[BLYP] Pd₂ScSi₂Ta in #160: mean electron effective mass = 1.10 m_e
[DFT (PBEsol)] CoPtAl2 in P2/m, +1.5% shear strain between [100] and [010]: density of states within about 0.4 eV of the Fermi level = 0.429 states/eV per atom, energy relative to the unstrained cell = 1.053 meV/atom, shear stress = 1.741 GPa
[DFT (PBE)] YGaAl2O6 in R32, R3 order with 75% unlike pairs: density = 4.903 g/cm³, mean distance to the nearest neighbour = 1.948 Å, lattice constant a = 5.151 Å, lattice constant c = 27.29 Å
[DFT (PBE)] Co₂Mo₂NiSi₄ in #156 (remark: doubtful: it includes the strain energy of another functional's geometry): formation energy = -0.2 eV/atom
[DFT (PBE)] H₃HgRb in #221: density of states within about 0.2 eV of the Fermi level = 0.127 states/eV per atom
[PBE+U] Cd₂CrMnO₅ in #46: lattice constant a = 14.97 Å, lattice constant b = 5.517 Å, lattice constant c = 5.597 Å
[r2SCAN meta-GGA] Au₂In in #194, at 10 GPa: lattice constant a = 4.675 Å, lattice constant c = 5.639 Å, density = 15.83 g/cm³, mean distance to the nearest neighbour = 2.739 Å, shortest distance from In to its first shell of neighbours = 2.699 Å, longest distance from In to its first shell of neighbours = 3.045 Å
[r2SCAN meta-GGA] O₄SiTi in #5: formation energy = -3.1 eV/atom